Computed values

- La2RuAlO6 [P4/mmm]: r2SCAN density of states within about 0.2 eV of the Fermi energy 0.166 states/eV per atom, spin polarisation of the electronic states near the Fermi level -87.39 %
- CuSb2GaTe5 [P3m1]: LDA density of states within about 0.2 eV of the Fermi energy 0.318 states/eV per atom
- HfVSe2Te2, sheet: rVV10 density of states within about 0.2 eV of the Fermi energy 0.470 states/eV per atom, spin polarisation of the electronic states near the Fermi level 61.75 %, largest local magnetic moment (spin contribution) 1.374 μB
- ZrTi2NbN4 [P2/m]: r2SCAN density of states within about 0.2 eV of the Fermi energy 0.405 states/eV per atom
- HfWO4 [Cmmm], -2% [001] uniaxial strain: r2SCAN density of states within about 0.2 eV of the Fermi energy 0.650 states/eV per atom, energy difference ΔE with respect to the unstrained lattice 2.576 meV per atom, σ (uniaxial, tension positive) -4.026 GPa
- TiTaN2 [P-6m2], at 2 GPa: WC density of states within about 0.2 eV of the Fermi energy 0.425 states/eV per atom, average v_F 3.967 10⁵ m/s
- LaYTe6, sheet: PBEsol density of states within about 0.2 eV of the Fermi energy 0.240 states/eV per atom
- InTe [Fm-3m], at 4 GPa: PBEsol+D3 density of states within about 0.2 eV of the Fermi energy 0.393 states/eV per atom